Task: estimate the r2SCAN result for W substituting for Cu at the (211) twin boundary in θ-CuAl2 (substituting on the most open Cu site, one solute atom per 0.74 nm²) (remark: not checked against measurements).
Answer: segregation energy relative to a substitutional site in bulk CuAl2 (negative = favorable segregation) -0.73 eV

Task: estimate the HSE06 (partly with r2SCAN force constants) + T-matrix and Boltzmann transport result for Co on Ge's site in diamond-cubic Ge (Fd-3m) (neutral, 1 unpaired electron) (remark: the same calculation in r2SCAN missed its lab check; leaves out scattering by the defect's spin or reorientation; from a small supercell, whose images affect the defect strongly).
Answer: lattice thermal conductivity at 300 K for a defect concentration of 1 × 10¹⁷ cm⁻³ 66.3 W/m-K, lattice thermal conductivity at 300 K for a defect concentration of 1 × 10¹⁸ cm⁻³ 64.9 W/m-K, 300 K lattice thermal conductivity at a defect density of 1E19 cm-3 56.6 W/m-K, phonon thermal conductivity at 300 K and a defect density of 1 × 10²⁰ cm⁻³ 33.9 W/m-K and κph (T = 300 K, n_def = 1 × 10²¹ cm⁻³) 12.8 W/m-K

Q: What does r2SCAN give for an ordered alloy with Be substituting for 1 of 8 Al atoms in AlN (P6_3mc) (WZ structure, P3m1 Al7BeN8 cell, charge state q = 0, tension ∥ [0001], other σij = 0) (remark: the cell distorts with no load, and only one orientation of that was followed)?
A: The true stress at 1% tensile strain is 2.40 GPa, the true stress at 2.5% tensile strain is 6.21 GPa, the true stress at 7.5% tensile strain is 19.3 GPa, the true stress at 10% tensile strain is 25.3 GPa and the true stress at 12.5% tensile strain is 30.3 GPa.

Q: What does DD-PBE0 on HSE06 geometries give for Pd_Hf in baddeleyite-type HfO2 (charge +1, spin 1/2, about C1 symmetry, nucleus: Hf with 7 O at 2.04 to 2.32 Å, 2.32 Å from the atom with the most spin)?
A: The N↑ − N↓ in the atom's Voronoi cell is -0.010 electrons.

Task: estimate the HSE06 on r2SCAN geometries result for Y interstitial in a-SiOCN with 11% H (total cell charge 0, mean over cells of the lowest-energy site) (remark: not checked against measurements; the glass is a bond-switching model; charge or spin leaves the guest in some cells).
Answer: solution energy with a gas-phase Y atom as reference -4.06 eV

Q: What does binary-encounter-Bethe (BEB) theory on G0W0 levels//ωB97X-D3(BJ) give for gaseous AlCl2(NSi2H6) (name: dichloro(disilylamido)aluminium) (remark: not checked against measurements)?
A: The total electron ionization cross section at 100 eV is 18.6 Å², the total electron ionization cross section at 200 eV is 14.1 Å², the total electron ionization cross section at 500 eV is 7.97 Å² and the total electron ionization cross section at 1000 eV is 4.75 Å².

Q: What does HSE06 give for a Ge vacancy near the interface of GeO2 on Ge(001) (3.5 Å into the Ge from interface 1, at a site bonded to 4 Ge) (remark: one site in one model)?
A: The total spin moment in charge state -3 is 1 Bohr magnetons, the minimum germanium–germanium separation across the vacancy in the -3 charge state is 3.23 angstrom and the max. Hirshfeld spin per atom (Ge, q = -3) is 0.18 Bohr magnetons.

Q: What does r2SCAN+rVV10 give for the band of the torsion of OH bonded to Si (mixed with the bend of OH bonded to Hf; one mode per cell) at the reacting site after the step O-Hf(C5H5)2Cl* + H2O → O-Hf(C5H5)2(OH)* + HCl (earlier: HfCp2Cl2 binds at O-H and loses Cl as HCl) on SiO2(101) (α-cristobalite, 4.9 single silanols/nm²) (computational cell 1.6 nm² in area) (remark: the product may have lower forms)?
A: The share of the assigned vibration in the band is 71 %.

Task: estimate the rev-vdW-DF2 result for Br-precovered Mo(321) (6.3 Br per nm²) with adsorbed MoO2Br2 (slab area 1.11 × 10⁻¹⁴ cm² per cell) (remark: the layer rearranges into a higher form than its reference, and a lower one may exist).
Answer: net atoms-in-molecules (AIM) charge of the adsorbate -1.90 e, ΔWF on adsorption 0.30 eV and ω_max of the adsorbate (harmonic) 551 1/cm

Task: estimate the rev-vdW-DF2//r2SCAN+rVV10 result for the reaction CH4(g) + H* → CH3* + H2(g) (exchange with a surface group; the two bonds swap partners) at a surface Si atom on H-capped 4H-SiC(11-20) (simulation box cross-sectional area: 1.07 nm2) (remark: not checked against measurements).
Answer: adsorption energy prior to reaction (negative values indicate binding) -0.13 eV, reaction energy with reactants and products at infinite separation 0.27 eV, energy of the adsorbed products relative to the separated reactants, prior to desorption 0.21 eV and energy cost of releasing the product molecule from the surface into the gas phase 0.06 eV

Task: estimate the r2SCAN+rVV10//rev-vdW-DF2 result for the reaction Mo(N(CH3)2)4* → Mo(CH3NCH2)(N(CH3)2)3* + H* on Si-terminated tetragonal MoSi2(112) precovered with 4.8 H per nm² (1.65 nm² cell) (remark: the same calculation in rev-vdW-DF2 missed its lab check on clean surfaces' barriers; the surface itself rearranges; the clean surface was searched harder than the layer; the clean surface's value is doubtful).
Answer: coverage-induced shift of the transition-state energy from its clean-surface value, both relative to the gas phase -0.37 eV

Task: estimate the rev-vdW-DF2 result for the elementary step CHCHCHCHCHC* → CCHCHCHCHC* + H* at the Al/Ru-terminated (110) surface of RuAl (remark: not checked against measurements).
Answer: surface reaction energy ΔE, each adsorbate in its own cell -0.31 eV

Task: estimate the r2SCAN+rVV10 result for the etch step (*N)(*O)2Si(OH) + H2O(g) → (*N)(*O)Si(OH)2 + *OH (H2O breaking the Si-O back bond, with a neighbouring group of the surface as the proton's relay) on amorphous Si2N2O terminated with 1.7 NH2, 3.4 OH and 3.4 NH groups per nm² (at the silicon atom originally bound to oxygen at 1.62, 1.63 and 1.63 Å and to nitrogen at 1.71 Å, with the 1.63 Å bond being cleaved, 1.18 nm² slab model) (remark: not checked against measurements; its edge-sharing tetrahedra may be unusually reactive; one patch of a glass that a learned potential made; one site of one small amorphous model; the surface is metastable, as it has a lower form).
Answer: ΔE_rxn from isolated reactants to product 0.03 eV

Task: estimate the HSE06 result for O vacancy in the vicinity of the a-SiO2/a-Y2O3 interface (1.3 Å from interface 1 in a-Y2O3, coordinated by 4 Y) (remark: one site in one model; shallow levels aren't counted; a lower structure may be missing).
Answer: stable charge state at the a-Y2O3 VBM 2 e and q(EF = E_CBM), a-Y2O3 0.00 e

Q: What does r2SCAN+rVV10//rev-vdW-DF2 give for atomic I coadsorbed with 9.8 preadsorbed O atoms per nm² on Ru(0001) (slab area 1.02 × 10⁻¹⁴ cm² per cell) (remark: the same calculation in rev-vdW-DF2 missed its lab check on clean surfaces)?
A: The adsorption energy (negative values indicate binding) is -3.20 eV and the adsorption energy penalty vs. the clean surface (positive = weaker binding) is 0.70 eV.

Task: estimate the r2SCAN+rVV10//rev-vdW-DF2 result for the reaction HF* → F* + H* on Pt(111) (remark: the same calculation in rev-vdW-DF2 missed its lab check).
Answer: intrinsic activation energy of the surface step, from the adsorbed reactant 0.68 eV and apparent activation energy relative to the gas-phase reactant 0.44 eV

Task: estimate the HSE06-D3(BJ)//r2SCAN+rVV10 result for the etch step *Al + *OH + HF(g) → *Al-F + H2O(g) (HF turning OH into H2O) on amorphous Al2O3 with an OH coverage of 7.2 nm⁻² (periodic surface cell, 1.11 nm² in area) (remark: not checked against measurements; one patch of a glass that a learned potential made; the surface is metastable, as it has a lower form).
Answer: best-site net reaction energy including product desorption, relative to the separated reactants -0.68 eV

Task: estimate the LAK on r2SCAN geometries result for an H atom (of a hydroxyl; nearest O at 0.975 and 2.20 Å; its O has Ga at 2.03 Å (which has 5 O), Ga at 2.04 Å (5 O), Zn at 2.11 Å (4 O)) at an O vacancy holding two H (charge +2; as one H on metal and a hydroxyl; the missing O was bonded to 2 Ga and 1 Zn; nearest metals Zn at 1.7 Å, Ga at 1.8 Å, Ga at 3.1 Å, Ga at 3.3 Å and Ga at 3.3 Å) in amorphous gallium-zinc oxide (2:1 Ga:Zn) (remark: such values missed their lab check, which had only other elements; a learned potential made the glass; includes a lasting rearrangement of the glass).
Answer: NQCC C_Q for ²H 0.269 MHz and EFG asymmetry parameter η 0.03

Q: What does r2SCAN+rVV10 give for a freestanding Hf0.5Zr0.5O2 membrane with (211) faces and 5 cation layers, derived from the antipolar orthorhombic Pbca polymorph (bare slab biaxially strained by +3%, Hf and Zr on alternating cation planes, indices based on a 10.0 × 5.2 × 5.1 Å unit cell) (remark: not checked against measurements; it may have no barrier to the lower form; only metastable)?
A: The ⟨M–O⟩ bond length of 2-coordinated O at the lower-vacuum-level termination is 2.00 angstrom, the mean Bader (AIM) charge per O atom bonded to 2 cations at the face whose vacuum level lies lower is -1.27 e, the ⟨M–O⟩ bond length of 3-coordinated O at the lower-vacuum-level termination is 2.17 angstrom, the mean Bader (AIM) charge per O atom bonded to 3 cations at the face whose vacuum level lies lower is -1.34 e, the ⟨M–O⟩ bond length of 4-coordinated O at the lower-vacuum-level termination is 2.22 angstrom and the mean Bader (AIM) charge per O atom bonded to 4 cations at the face whose vacuum level lies lower is -1.36 e.

Q: What does ωB97M-V//ωB97X-D3(BJ) give for the gas-phase dissociative electron attachment e⁻ + NbCl4(OSiMe3) → NbCl3(OSiMe3) + Cl⁻ (remark: not checked against measurements)?
A: The minimum energy thermochemically required for the reaction at 0 K is -0.52 eV.

Q: What does HSE06//r2SCAN+rVV10 give for a rearranged form of fluorinated monoclinic ZrO2(-111), with F, after replacing 3.0 O per nm² by 2 F each (1.33 nm² cell) (remark: a rebuilt layer, which a real surface needn't reach)?
A: The vacuum level shift relative to the unmodified surface, referenced to the electrostatic potential deep in the slab is -0.17 eV.

Q: What does PBE0-D3(BJ)/SMD//B3LYP-D4 give for the aqueous reaction H2O2 + H8O6Si4 (SMILES O[Si]1(O)O[SiH2]O[SiH2]O[SiH2]O1) → Si(OH)2(OOH)(OSiH2OSiH2OSiH2OH) (non-ionized species at 1 mol·L⁻¹ in pure water, solvent not modeled explicitly) (remark: checked against only a few measurements)?
A: The Gibbs free energy change for the reaction at 25 °C is 50.0 kJ/mol.

Q: What does r2SCAN+rVV10 give for one N atom on free-standing monolayer 1H-MoS2 with O in place of one S of the upper face (at the transition state for passing through)?
A: The host-sheet strain energy E_strain is 2.28 eV and the total spin magnetic moment is 1 Bohr magnetons.

Task: estimate the HSE06 on r2SCAN geometries result for a Zn atom (bonded to 5 O at 1.99 to 2.12 Å) in a-InGaZnO (In:Ga:Zn = 2:3:1) (defect-free quenched configuration #3) (remark: such values missed their lab check; a learned potential made the glass).
Answer: C_Q(⁶⁷Zn) 20.9 MHz